Calculated properties

PBEsol+DMFT predicts that VIr2Te4Se2 (space group Cm) has a maximum PM-phase persistent d-shell moment of 2.276 μ_B and a largest unscreened (instantaneous) d-shell local moment of 2.703 μ_B.
PBEsol+DMFT predicts that τ-MnAl has a maximum PM-phase persistent d-shell moment of 2.482 μ_B and a largest unscreened (instantaneous) d-shell local moment of 2.904 μ_B.